Simulation summary

We ran r²SCAN with HSE06 band edges on S at the O position (SO) in novgorodovaite (Ca2(C2O4)Cl2·2H2O) (8j site, fractional coordinates 0.11, 0.32, 0.99, in equilibrium with the competing phases the host would decompose into) (remark: further charges may be stable) and found that its energy of formation for net charge +2 with the electron chemical potential at the VBM is -0.03 eV.
We ran r2SCAN on SrCa2Cu (space group P4/mmm) and found that its intraband plasma frequency is 2.87 eV, its rms band velocity at the Fermi level is 4.88 ×10⁵ m/s, its ρ_0 × λ is 32.3 ×10⁻¹⁶ Ω m², its ω_p,min is 1.93 eV, its maximum Drude plasma frequency is 3.23 eV and its ρ × λ (best axis) is 26.5 ×10⁻¹⁶ Ω m².